Calculated properties

monoclinic AgAuS$_{2}$ [#14] by r²SCAN → computed lowest direct energy gap with spin–orbit effects 0.80 eV